{"compound": "substitutional Al on an In site near the amorphous Al2O3/amorphous In3GaZn2O8 interface", "system": "within a-Al2O3, 0.1 Å beyond interface 1, first shell of 5 O", "method": "DFT-HSE06", "remark": "one site in one model; shallow levels aren't counted", "equilibrium trap charge state with EF at Ev of a-In3GaZn2O8 [e]": 2, "thermodynamically stable charge state for EF at the a-In3GaZn2O8 CBM [e]": 0.00}